Calculated properties

Neutral In on the Sb site (InSb) (site 1 of 2) in ordered InP0.5Sb0.5 (P1, No. 1) (32-atom simulation cell, with respect to the elemental phases) was studied in DFT (r2SCAN), where its formation energy equals 1.6 eV.
C substituting for N (CN) (site 1 of 4) in ZrTi6N7 (I4/mmm, No. 139) (14.3% C doping) was studied in BEEF-vdW, where its mean density of states in a window of roughly ±0.4 eV centred on EF equals 0.407 states/eV per atom.
TaPd6Cu5 (Cmmm, No. 65) was studied in DFT (r2SCAN), where its formation energy per atom equals -0.2 eV/atom.
MgIn2Ga2 (1 0 0) (P4/mbm, No. 127) (3.6 Å thick) was studied in DFT (r2SCAN), where its mean density of states in a window of roughly ±0.2 eV centred on EF equals 0.379 states/eV per atom.
F substituting for O (FO) in tetragonal yttrium oxychloride (P4/nmm, No. 129) (1 out of 8) was studied in DFT (LDA) (remark: doubtful: it includes the strain energy of another functional's geometry), where its energy of substitution equals 1.9 eV.
Within DFT (LDA), Sc3NiZn2 (P4/mmm, No. 123) is found to have a mean density of states in a window of roughly ±0.2 eV centred on EF of 0.797 states/eV per atom.
TiFeCo4 (F-43m, No. 216) was studied in DFT (r2SCAN) (remark: doubtful), where its mean density of states in a window of roughly ±0.4 eV centred on EF equals 0.979 states/eV per atom, its degree of spin polarisation around EF equals -55.36 % and its maximum local spin moment equals 3.102 μB.
A sheet of GeI2 (P-3m1) (4 layers) was studied in TASK, where its electron affinity equals 3.1 eV.
La2WN4 (0 0 1) (Fddd, No. 70) (9.8 Å thick) was studied in PET-MAD-S 1.6+D3(BJ) (machine-learned potential), where its surface energy γ equals 1.3 J m⁻².
A neutral Li vacancy (next to 8 Li) in Li3Tl (Fm-3m) (32-atom cell) was studied in vdW-DF, where its mean density of states in a window of roughly ±0.4 eV centred on EF equals 0.397 states/eV per atom.
Within DFT (r2SCAN), a neutral missing Au atom (VAu) in AuCu3 (Pmmm, No. 47) (32-atom supercell) is found to have a mean density of states in a window of roughly ±0.4 eV centred on EF of 0.288 states/eV per atom.
Within hybrid DFT (HSE06), Co substituting for Nb (CoNb) (12-fold site) in Nb5Se4 (I4/m, No. 87) (1 out of 15) is found to have a mean density of states in a window of roughly ±0.4 eV centred on EF of 0.399 states/eV per atom, a degree of spin polarisation around EF of -1.68 %, a cell spin magnetic moment of 1.026 μB and a maximum local spin moment of 1.852 μB.
CeTeCl (0 0 1) (P4/nmm, No. 129) (8.1 Å thick) was studied in hybrid DFT (HSE06), where its net magnetization equals 0.3 μB/atom.
Cl substituting for S in Zr2S (P-3m1) (1 in 9) was studied in DFT (r2SCAN), where its unit-cell parameter a equals 3.519 Å, its c equals 5.693 Å, its average bond length at the dopant site (6 nearest neighbors) equals 2.651 Å and its volume change per atom equals 0.164 %.
Na substituting for K (NaK) in Fr2KAlCl6 (Fm-3m, No. 225) (1 out of 4) was studied in DD-r2SCANH, where its theoretical largest energy gap near the Fermi level equals 7.770 eV and its theoretical highest occupied to lowest unoccupied eigenvalue gap equals 7.770 eV.
In substituting for vanadium (In_V) in Fr2VBr6 (Fm-3m, No. 225) (1 out of 4) was studied in rMS-RPBEl (remark: doubtful: the cells may be in different spin or electronic states, so their differences needn't come from the stated change), where its mean density of states in a window of roughly ±0.4 eV centred on EF equals 0.511 states/eV per atom and its degree of spin polarisation around EF equals 30.47 %.